Computed values

When Sr substituting for La in LaIr (P63/mmc) (1 in 16) is calculated with DFT-r2SCAN, the a-axis lattice constant is 4.492 Å, the c-axis lattice parameter is 5.750 Å, the ⟨d$_{NN}$⟩ (dopant site, 6-fold coordination) is 3.026 Å and the relative variation of the volume per atom is 0.180 %. We ran DFT-r2SCAN on palladium replacing rhodium in Rh1 Ti2 (I4/mmm) (1 in 9) and found that its a-axis lattice constant is 3.051 Å, its c-axis lattice parameter is 9.845 Å, its ⟨d$_{NN}$⟩ (dopant site, 8-fold coordination) is 2.701 Å and its relative variation of the volume per atom is 0.496 %. We ran DFT-PBEsol on the (001) surface plane of potassium tetraiodoaurate (KAuI$_{4}$) (P2$_{1}$/c) (20.3 Å film) and found that its surface energy σ is 0.11 J/m2. When hafnium replacing titanium (site 2 of 3) in Pt3 Ti4 (R-3) (1 in 16) is calculated with WC, the DOS near E$_{F}$ (about ±0.4 eV) is 1.079 states/eV per atom.